Calculated properties

* geminal-silanol-terminated α-quartz SiO₂(0001) (9.7 OH nm⁻²), etch step (*O)SiF3 + ClF3(g) → *OClF2 + SiF4(g) (ClF3 breaking the last Si-O back bond; once the site has reacted with 1 HF), supercell cross-section 1.44 nm²: HSE06-D3(BJ)//r2SCAN+rVV10 with a ωB97M-V cluster correction (remark: not checked against measurements; a better way to the gas may need less) E_des of the gaseous product 0.37 eV
* CH₃CH(CH₃)OH* → CH₃CH(CH₂)OH* + H* on Mo(110) precovered with 8.0 Cl/nm², cell cross-section 1.12 nm^2: harmonic transition-state theory on optB88-vdW//rev-vdW-DF2 (remark: the same calculation in rev-vdW-DF2 missed its lab check on clean surfaces' barriers; the barrier may be too high, as the path starts above the reactants' lowest state; the layer rearranges into a higher form than its reference, and a lower one may exist; may be too fast, as any rise to the separated fragments isn't counted) log10(reaction probability per collision from the gas) at 300 °C, site blocking by the layer ignored -14.7
* lone N ad-atom on Ir(100): r2SCAN+rVV10 (remark: this method missed its lab check on barriers) adatom migration barrier for hopping in the most favourable direction 0.218 eV
* indium gallium oxide (amorphous, 1 In per 1 Ga), Ga atom (bonded to 4 O; 2.43 Å from the defect) at interstitial H (charge +1; as a hydroxyl; nearest metals Ga at 2.4 Å, Ga at 2.5 Å, Ga at 2.5 Å, Ga at 2.6 Å and In at 3.2 Å): HSE06 on r2SCAN geometries (remark: such values missed their lab check; a learned potential made the glass) NQCC C_Q for Ga-71 28.3 MHz
* clean (0001) surface of ruthenium, C atom (in C6H6N; bonded to H and 2 C, and to Ru of the surface; C-C 1.43 to 1.44 Å, C-surface Ru 2.17 Å; one of 3 alike) of the adsorbed product of the step aniline → NHPh* + H* (aniline dissociates at a bond to H), at a coverage of 0.99/nm²: PBEsol ΔSCF on r2SCAN+rVV10 geometries (remark: not checked against measurements; the product may have lower forms) core-level C 1s binding-energy shift (relative to C bonded to H and 2 C in gaseous aniline, C-C 1.39 to 1.40 Å, after adding the adsorbate-free surface's work function) -0.50 eV
* Si-O bond cleavage in the Si(OH)₃-OC₂H₅ cluster model of deposited SiO₂ by HF in aqueous solution, 3 additional explicit water molecules, 1 M etchant, associative mechanism: PBE0-D3(BJ)/SMD//B3LYP-D4 (remark: this method missed its lab check; the change with temperature is unreliable) decadic logarithm of the Eyring–Polanyi rate per bond in s⁻¹ at 80 °C with etchant at 1 mol dm⁻³ 1.2
* SiI₃N(CH₃)₂* → N(CH₃)₂* + SiI₃* on the Sc/Si-terminated ScSi(010) surface (lattice parameters c < a < b): harmonic transition-state theory on RPBE//rev-vdW-DF2 (remark: it probably has a faster way to split; only an estimate, as no saddle converged; a reactant or product has no intact minimum) base-10 logarithm of the per-site reverse rate constant in s⁻¹ at 300 °C and unit coverages -8.4
* amorphous oxide with a metal composition of In:Ga:Zn = 1:4:1, Ga atom (bonded to 4 O; 3.97 Å from the defect) at an O vacancy (charge +2; the missing O was bonded to 2 Ga and 1 Zn; nearest metals Zn at 2.0 Å, Ga at 2.4 Å, Ga at 3.0 Å, Zn at 3.5 Å and In at 3.6 Å): HSE06 on r2SCAN geometries (remark: such values missed their lab check; a learned potential made the glass) NQCC C_Q for Ga-71 24.7 MHz
* otherwise clean germanium (001)-(2×1) surface, reaction I* + H* → HI(g) (recombinative desorption) at the two atoms of one dimer (Ge-I and Sn-H), periodic surface cell, 2.56 nm²: transition-state theory on r2SCAN+rVV10 (remark: this method missed its lab check on barriers; the products lie above the transition state) common logarithm of the reaction rate constant over the barrier (s⁻¹) at T = 300 °C 1.0, common logarithm of the reaction rate constant over the barrier (s⁻¹) at T = 400 °C 2.8, common logarithm of the reaction rate constant over the barrier (s⁻¹) at T = 500 °C 4.2
* TS1 (aqueous Ti–O cleavage by HF₂⁻, Ti(OH)₃-OTi(OH)₃ cluster model of TiO₂), 1 further explicit water, etchant at 1 mol/L, a path on which the metal first binds the new group; at this point: Ti-F forms: B3LYP-D4/C-PCM Ti–O distance to the leaving group 1.801 angstrom, modulus of the imaginary frequency ωi 100 1/cm, r(Ti–F, forming) 2.651 angstrom, attack angle relative to the bond to the leaving group 81 degrees
* zinc-blende GaAs, Te-C pair (Te_As–C_As), energetically preferred configuration in each charge state: DFT-r2SCAN defect relaxation volume for q = 0 -14.6 Å3, minimum dE_f/dε over defect orientations for biaxial tensile strain in the (001) plane, charge state 0 68 meV/%, largest (most positive or least negative) strain derivative of the formation energy among defect orientations, (001) biaxial tension, q = 0 80 meV/%, strain derivative of the defect formation energy for uniaxial stress along [110] (tensile strain positive), charge state 0, minimum over defect orientations 26 meV/%, strain derivative of the defect formation energy for uniaxial stress along [110] (tensile strain positive), charge state 0, maximum over defect orientations 40 meV/%
* F-terminated α-Al₂O₃(0001) (10.2 F/nm²), ligand transfer F* + BCl3 → Cl* + BFCl2, which hands Cl to a top Al atom (originally bonded to 2 O and 2 F; already with 2 Cl in place of as many F), 1.37 nm^2 surface supercell: RPBE//r2SCAN+rVV10 (remark: not checked against measurements; the ligand ends on another atom; the starting surface has a lower form) overall reaction energy, separated reactants to separated products -0.28 eV
* wurtzite AlN [P63mc], Si on Al's site next to a vacancy of N, charge +1, Cs symmetry: PBEsol at r2SCAN's lattice interatomic distance d_Si–N from the defect Si, averaged over 3 adjacent N atoms 1.800 angstrom
* Si-I, S-Ga pair (S_Si–Ga_Si), charge 0, spin 1/2, about C3v symmetry, nucleus: Si with 4 Si at 2.35 to 2.36 Å, 3.86 Å from the atom with the most spin, mean of 3 alike: DFT-HSE06 (remark: probably depends on the cell's size; the isotropic part lacks core polarization) ²⁹Si HFC Axx (principal value of smallest magnitude) -10.0 MHz, ²⁹Si hyperfine parameter A2 (principal values ordered by magnitude) -10.3 MHz, largest-magnitude principal value of the ²⁹Si hyperfine tensor -12.0 MHz
* Co [#194], relaxed [0001] tensile loading at a fixed hydrostatic pressure of −2 GPa, stress and strain measured from equilibrium at that pressure: DFT-PBEsol (remark: past the first instability in PBEsol) tensile stress (true) at 12.5% extension 32.3 GPa, tensile stress (true) at 15% extension 35.2 GPa, tensile stress (true) at 17.5% extension 37.2 GPa, tensile stress (true) at 20% extension 38.4 GPa, tensile stress (true) at 22.5% extension 38.8 GPa, tensile stress (true) at 25% extension 38.9 GPa
* Sb-for-Si substitution at a Si dangling bond with three N back-bonds near the interface of Si₃N₄ on polar GaN surfaces, a-Si₃N₄/GaN(0001̄) N-face, interface 2, 1.0 Å into the a-Si₃N₄: DFT-HSE06 (remark: one site in one model) integrated spin density in charge state 0 0.00 μ_B, d_min of the Sb atom (bond to N, q = 0) 2.081 angstrom, atomic charge of Sb in the intrinsic atomic orbital basis, charge state 0 1.26 e